Computed values

compound & case & theory & remark & stable charge with the Fermi level at the VBM of β-Ga2O3 [e] & stable charge with the Fermi level at the CBM of β-Ga2O3 [e] \\
\hline
N on O's site near the interface of amorphous Al2O3 on β-Ga2O3(-201) & at a depth of 5.9 Å inside the β-Ga$_{2}$O$_{3}$, measured from interface 1 & r²SCAN & one site in one model; shallow levels aren't counted & 0.00 & -1 \\